DFT results

r2SCAN+rVV10 gives a shorted capacitor of polar (Pca21) Hf0.5Zr0.5O2 (001) between N-ended TiN(111) electrodes (8 cation planes thick, ordered alloy, rock-salt TiN strained to fit the film, abrupt single-domain model, polarization counted from cubic fluorite, with 1 O added for each outermost cation at its top interface, polarized away from the top interface, at the interface that the polarization points away from) (remark: not checked against measurements; an electrode reconstructed) a number of contacts per unit area between film Zr and electrode Ti atoms of 8.8 per nm², a shortest distance from a film zirconium atom to an electrode titanium atom of 3.14 angstrom, an average Zr–Ti contact length (Zr in the film, Ti in the electrode) of 3.49 angstrom, a number of contacts per unit area between film Hf and electrode Ti atoms of 10.1 per nm², a shortest distance from a film hafnium atom to an electrode titanium atom of 3.28 angstrom and an average Hf–Ti contact length (Hf in the film, Ti in the electrode) of 3.62 angstrom.